* Zn2SnSiAs4 (I-4): LDA cell volume per atom 22.4 A^3/atom
* 4H hexagonal Ag, +1% (0001) biaxial strain: r2SCAN (remark: without LO-TO splitting) highest phonon wavenumber at q = 0 (without LO–TO splitting) 168 cm-1